compound, space group, system, functional, remark, result, experiment
ordered In0.5Ga0.5S, -, "ultrathin sheet, in the InGaSe2 lattice", HSE03, doubtful, conduction band minimum below the vacuum level 4.47 eV, -
orthorhombic potassium iron hafnium oxide KFeHf2O6, "Amm2, no. 38", -, TPSS, -, total magnetic moment per atom 0.50 μB per atom, -
ordered CdS0.5Se0.5, -, ultrathin sheet, PET-OMat-S (machine-learned potential), -, softest optical mode frequency at q = 0 (negative if unstable) 51.73 cm⁻¹, -
lead zirconium bromide PbZrBr6, -, "ultrathin sheet, both in-plane lattice constants changed by +1.5%", DFT-LDA, -, conduction band minimum below the vacuum level 4.38 eV, -
WMo7N8, P-6m2, -0.8% biaxial strain in the (0001) plane, DFT (PBE), -, cell volume per atom 10.0 Å³ per atom, -
Zr2As2ClBr, -, sheet, PET-MAD-S 1.6 (machine-learned potential), -, heat of formation -1.25 eV/atom, -
AlBNSb, P-6m2, -, DFT-LDA, -, softest optical mode frequency at q = 0 (negative if unstable) -215.7 cm⁻¹, -
4H-ZnS, P63mc, started as P63mc, B3PW91, -, theoretical bandgap 3.40 eV, band gap 3.85 eV (4H)
orthorhombic ordered Na0.5Li0.5Ge, "Imm2, no. 44", -, DFT (PBE), -, heat of formation 0.06 eV/atom, -
zirconium molybdenum selenide ZrMoSe4, -, ultrathin sheet, hybrid DFT (HSE06), -, theoretical bandgap 0.00 eV, -
orthorhombic Mg2Cd2SSeTe2, "Pmm2, no. 25", -1% equibiaxial strain in (001), DFT (r2SCAN), -, unit cell dimension a 4.352 angstrom; b 8.750 angstrom; lattice parameter c 6.224 angstrom; D_calc 4.482 g/cm³; mean nearest-neighbour (NN) spacing 2.606 angstrom; shortest Mg–X distance (X in the first shell) 2.495 angstrom, -
hafnium sulfide HfS2, -, ultrathin sheet, DFT (PBE), -, heat of formation -1.58 eV/atom, -